DFT results

In2Ti7ScC4P2 in Aem2 (pair in the far arrangement) was studied in HSE06, where its density of electronic states g(E) within roughly 0.4 eV on either side of the Fermi level equals 0.375 states/eV per atom.
A neutral tellurium interstitial (Te_i) in La4AsTe7 in P-4m2 (24-atom simulation cell) was studied in r2SCAN-L (remark: doubtful), where its density of electronic states g(E) within roughly 0.4 eV on either side of the Fermi level equals 0.307 states/eV per atom.
Within HSE06, a neutral selenium interstitial (Se_i) in Mo3TiSe5Te3 in P1 (24-atom simulation cell) is found to have a density of electronic states g(E) within roughly 0.4 eV on either side of the Fermi level of 0.250 states/eV per atom.
A neutral Co vacancy in Ti2Ir2CoCuAl2 in P-4m2 (32-atom cell) was studied in r²SCAN, where its density of electronic states g(E) within roughly 0.4 eV on either side of the Fermi level equals 0.464 states/eV per atom, its degree of spin polarisation around E_F equals 23.79 %, its total spin magnetic moment of the cell equals 2.349 Bohr magnetons and its maximum spin magnetic moment on a single atom equals 1.451 Bohr magnetons.
Within r²SCAN, Al2Ti3 in R-3m is found to have a density of electronic states g(E) within roughly 0.4 eV on either side of the Fermi level of 0.625 states/eV per atom, a degree of spin polarisation around E_F of -10.36 % and a maximum spin magnetic moment on a single atom of 0.848 Bohr magnetons.
Within HISS, AlZr3C2 MAX phase in P6_3/mmc is found to have a density of electronic states g(E) within roughly 0.4 eV on either side of the Fermi level of 0.209 states/eV per atom.
Within HISS, antimony on the silicon site (Sb_Si) (site 3 of 3) in Nb2Si3C5 in P3m1 (8.33% Sb doping) is found to have a density of electronic states g(E) within roughly 0.4 eV on either side of the Fermi level of 0.228 states/eV per atom.
A neutral manganese-on-gold antisite defect (Mn_Au) in GaAu2Mn in Fm-3m (32-atom simulation cell) was studied in r²SCAN, where its density of electronic states g(E) within roughly 0.4 eV on either side of the Fermi level equals 0.356 states/eV per atom, its degree of spin polarisation around E_F equals -24.22 %, its total spin magnetic moment of the cell equals 38.04 Bohr magnetons and its maximum spin magnetic moment on a single atom equals 4.262 Bohr magnetons.
Within PBEsol, gallium on the gold site (Ga_Au) (next to 2 In, 4 Mg and 3 Y) in InAu3Y3Mg2 in Cm (1 of 9 replaced) is found to have a density of electronic states g(E) within roughly 0.4 eV on either side of the Fermi level of 0.596 states/eV per atom.
Within BEEF-vdW, zinc on the aluminum site (Zn_Al) (site 1 of 2) in Al4Cu2NiRu in Amm2 (1 of 16 replaced) is found to have a density of electronic states g(E) within roughly 0.4 eV on either side of the Fermi level of 0.313 states/eV per atom.
Within r²SCAN, ordered Sr4.5Ca0.5Si3 in C2/m is found to have a density of electronic states g(E) within roughly 0.4 eV on either side of the Fermi level of 0.474 states/eV per atom.
Ti2W7 in P-3m1 was studied in HSE06, where its density of electronic states g(E) within roughly 0.4 eV on either side of the Fermi level equals 0.572 states/eV per atom.